- SrMgCuGa2 (Imm2): r²SCAN real part of the dielectric constant at a wavelength of 633 nm -0.87, imaginary dielectric function ε2(633 nm) 17
- TiNb₃ (Fm-3m): r²SCAN real part of the dielectric constant at a wavelength of 633 nm -4.0, imaginary dielectric function ε2(633 nm) 16